First-principles data

| crystal | symmetry | functional | result |
|---|---|---|---|
| Ba2PbZr3O9 | P4/mmm | SevenNet-0 (machine-learned potential) | shear modulus (Hill average) 78.97 GPa; Young's modulus (Hill average) 202.3 GPa; elastic constant C11 282.5 GPa; elastic constant C12 91.57 GPa; elastic constant C13 88.42 GPa; elastic constant C33 283.4 GPa |
| cubic CsCdCl3 | Pm-3m | DFT-PBEsol | shear modulus (Hill average) 16.14 GPa; Young's modulus (Hill average) 42.06 GPa; Poisson's ratio (Hill average) 0.303; longitudinal speed of sound in a polycrystal 3.721 km/s; transverse speed of sound in a polycrystal 1.978 km/s |
| ordered Sn0.5Ge0.5C3 | P-42m | PET-OMat-S (machine-learned potential) | shear modulus (Hill average) 138.3 GPa; Young's modulus (Hill average) 342.3 GPa; elastic constant C11 321.7 GPa; elastic constant C12 139.5 GPa; elastic constant C13 143.9 GPa; elastic constant C33 490.7 GPa |
| AgLiTa2O6 | R3 | SevenNet-l3i5 (machine-learned potential) | shear modulus (Hill average) 55.19 GPa; Young's modulus (Hill average) 141.0 GPa; elastic constant C11 183.2 GPa; elastic constant C12 55.36 GPa; elastic constant C13 69.80 GPa; elastic constant C33 197.5 GPa |